Calculated properties

1. Sc₂PTe₂ in No. 166, ultrathin sheet, 1-layer: HSE06+D3(BJ) theoretical band gap 0.00 eV
2. LaPdAs in No. 63: optPBE-vdW theoretical band gap 0.00 eV
3. MnFe3Co in Cm: HSEsol theoretical band gap 0.00 eV
4. NaMnCl₃ in No. 148: r2SCAN+rVV10 theoretical band gap 3.42 eV
5. TiCoNiCu in No. 99, (110) surface plane, 4.2-Å-thick slab: DFT (PBEsol) theoretical band gap 0.00 eV
6. Mo2S2SeTe in Cm, sheet, 1 layer: HSEsol theoretical band gap 1.90 eV
7. Ba2CuO3 in Immm, (100) surface, 3.8 Å film: HSE06 hybrid DFT theoretical band gap 0.00 eV
8. MnCoGa in I4mm: HSE12 theoretical band gap 0.00 eV
9. ScPt2In, (110) film, about 9 Å thick, with Al for the outermost In: DFT (PBEsol) theoretical band gap 0.00 eV
10. Nb₄W₃ in No. 166: HSE06 hybrid DFT theoretical band gap 0.00 eV
11. TaPt₂Si₃, thin (010)-oriented layer, ~9 Å thick, indexed on the ordered crystal's axes, outermost Ta replaced by Ti: mBEEF theoretical band gap 0.00 eV
12. CsRb₃Tl₂Cl₁₀ in No. 25: HSE06 hybrid DFT theoretical band gap 3.46 eV
13. BaAgZn₂ in No. 160: MGGAC theoretical band gap 0.00 eV
14. FrRuF6 in R-3m, (11-20) surface, 12.2 Å film: HISS theoretical band gap 4.74 eV
15. Sb₂AsS₂ in No. 12: HSE06+D3(BJ) theoretical band gap 0.60 eV
16. CaMgAu₄In₂ in No. 12: DFT (PBEsol) theoretical band gap 0.00 eV
17. Pt₇Ag₂ in No. 162, (0001) surface plane, 20.7-Å-thick slab: HSEsol theoretical band gap 0.00 eV
18. TiZn₆ in No. 166, (0001) surface plane, 20.7-Å-thick slab: DFT-LDA theoretical band gap 0.00 eV
19. NbSn₂Se₃S₃ in No. 8: HISS theoretical band gap 0.00 eV
20. Fe2Pd6Au in Fmmm, (001) surface, 11.7 Å film: PBEsol+DMFT theoretical band gap 0.00 eV
21. Pd3Se2 in R32, (0001) surface, 7.8 Å film: r2SCAN meta-GGA theoretical band gap 0.00 eV
22. As₂O₃ in No. 4, ultrathin sheet, 1-layer: rVV10 theoretical band gap 3.60 eV [observed: bulk As2O3 (phase not stated): band gap = 4.0 eV (approximate value)]
23. SrNiTeO₆ in No. 149: HISS theoretical band gap 3.99 eV
24. BaSrF2 in R-3m, (11-20) surface, 11.0 Å film: HSE06 hybrid DFT theoretical band gap 0.00 eV